Computed values

[r²SCAN] tetragonal Ca2YMg5 in I4/mmm, tetragonal: interband part of Im ε(ω) at a photon energy of 0.5 eV = 60, interband part of Im ε(ω) at a photon energy of 0.75 eV = 36, interband part of Im ε(ω) at a photon energy of 1 eV = 31, interband part of Im ε(ω) at a photon energy of 1.25 eV = 24, interband part of Im ε(ω) at a photon energy of 1.5 eV = 21, interband part of Im ε(ω) at a photon energy of 2 eV = 14
[r2SCAN+rVV10] rhombohedral Ca2N in R-3m, rhombohedral: interband part of Im ε(ω) at a photon energy of 3 eV = 6.1, interband part of Im ε(ω) at a photon energy of 5 eV = 2.8